Calculated properties

formula	symmetry	functional	theoretical VBM–CBM gap [eV]
Y4Cu4O4SSe3	P4mm	PBEsol	1.4
tetragonal Co₂Ni₃Cu	No. 123	r²SCAN	0.0